trigonal SnSrTeO6 (#149), lanthanum at the strontium position (LaSr), in the growth environment that most promotes this defect
functional: r²SCAN with HSE06 band edges
remark: further charges may be stable
defect formation energy E^f for a mid-gap Fermi level: -0.55 eV

(101) tetragonal MgP2 surface (#96), outermost layer MgP, subsurface P, from the bulk band edges
functional: DFT-r2SCAN
EA: 3.67 eV